First-principles data

At the DFT (r2SCAN) level, orthorhombic TiTaPt$_2$AlCu$_3$ in No. 25 (biaxial ε$_∥$ = -3%, (001) plane) shows a density of states within about 0.2 eV of the Fermi energy of 0.593 states/eV per atom, an E$_{strained}$ − E$_{unstrained}$ of 12.72 meV/atom and an average in-plane stress (σ$_{xx}$ + σ$_{yy}$)/2 (tensile > 0) of -4.880 GPa.
At the DFT (r2SCAN) level, tetragonal Y$_2$InGa$_2$N$_5$ in No. 107 shows a mass per unit volume of 6.678 g/cm3, an average nearest-neighbor distance of 2.092 Å, a cell parameter a of 3.363 Å, a c of 22.07 Å and an average Y-site bond length (6 nearest neighbors) of 2.383 Å.